Calculations on thermal ALD of Ir on Ir(111) using IrF₆ and Zn(C₂H₅)₂ (doses: 10 Pa for 2 s then 100 Pa for 10 s, with 5 s purges) with a mean-field microkinetic model on optB88-vdW//rev-vdW-DF2 (worse than guessing on published processes) (remark: this model missed its lab check; no growth of Ir, with solid C favoured; that may be false, as this functional puts deposition too far uphill) yield a net Ir GPC at 100 °C of 0.00 atoms/nm², a net Ir GPC at 200 °C of 0.00 atoms/nm² and a net Ir GPC at 400 °C of 0.00 atoms/nm².